Computed values

We ran r²SCAN+U on RbFeOsO6 [No. 149] and found that its Bader volume averaged over Rb sites is 27.3 Å³, its Bader volume averaged over Fe sites is 7.8 Å³, its Bader volume averaged over Os sites is 9.1 Å³ and its Bader volume averaged over O sites is 15.8 Å³.

When C16H14CdN4O2Se2 [P21/c] is calculated with r²SCAN+rVV10, the B/G ratio is 2.29, the vl is 2.97 km/s, the shear sound velocity is 1.56 km/s, the mean sound speed is 1.74 km/s, the Debye temperature (ΘD) is 230 K and the minimum lattice contribution to the thermal conductivity is 0.66 W/mK.

We ran r²SCAN+rVV10 shifted to the HSE06 gap on Rb2BaPaS4 [No. 10] and found that its calculated excess of the optical onset over the energy gap is 0.15 eV, its direct optical absorption onset E_onset at 10 μm⁻¹ is 4.70 eV, its α at 589 nm (direct transitions only) is 0.00 per μm and its ideal solar cell efficiency η (thickness L = 0.5 μm, direct absorption) is 13.7 %.

When ScPd6Ag [P4/mmm] is calculated with DFT-r2SCAN, the color coordinate L* is 79, the a* (CIELAB colour) is -2, the CIE b* is -9 and the chroma (C*ab) is 9.

When La2Pt4Ga3Sb [No. 115] is calculated with DFT-r2SCAN, the Re εr at 633 nm wavelength is -4.5 and the absorptive part ε2 of the complex permittivity for 633 nm light is 13.

When Li2CaHgCl6 [No. 146] is calculated with DFT-HSE06, the calculated E_gap is 4.16 eV.

We ran DFT-r2SCAN on YScAgGa [No. 216] and found that its Re εr at 633 nm wavelength is 0.14 and its absorptive part ε2 of the complex permittivity for 633 nm light is 15.

When Li2AgScI6 [No. 146] is calculated with r²SCAN+rVV10, the effective mass of conduction electrons within the a–b plane is 3.1 m0.